Simulation summary

trigonal Ba<sub>6</sub>Pd<sub>2</sub>Ag (space group P-31m); r2SCAN meta-GGA; formation energy -0.35 eV per atom
tetragonal Ag<sub>16</sub>MgBe<sub>7</sub>Ge<sub>8</sub>S<sub>32</sub> (space group I-4); r2SCANh; formation energy -0.57 eV per atom
hexagonal Hf<sub>2</sub>GaO (space group P6<sub>3</sub>/mmc); r2SCAN meta-GGA; formation energy -1.41 eV per atom
orthorhombic CePtGe<sub>2</sub> (space group Immm); r2SCAN meta-GGA; formation energy -0.96 eV per atom